FePd3Pt2 [Cmmm] by DFT (r2SCAN) → DOS(E_F) (with SOC) 0.72 per eV per atom
BaAuZn [C2/m] by DFT (r2SCAN) → DOS(E_F) (with SOC) 0.63 per eV per atom
MgTi2Ir2 [P4/mbm] by DFT (r2SCAN) → DOS(E_F) (with SOC) 0.63 per eV per atom, E_coh (SOC) 5.49 eV/atom
CaMg4Pt2 [P42/mnm] by DFT (r2SCAN) → DOS(E_F) (with SOC) 0.41 per eV per atom, E_coh (SOC) 3.40 eV/atom